{"formula": "a-InGaZnO₄ at a low density of 5.24 g/cm³", "case": "In atom (bonded to 5 O; 3.81 Å from the defect) at interstitial H (charge -1; as H on metal; nearest metals Ga at 1.6 Å, In at 2.0 Å, Ga at 2.9 Å, Ga at 3.1 Å and Ga at 3.1 Å)", "xc": "LAK on r²SCAN geometries", "remark": "such values missed their lab check, which had only other elements; a learned potential made the glass; usually not the lowest form at this charge; the sign means little, as η is near 1", "¹¹⁵In quadrupolar coupling constant C_Q [MHz]": 193}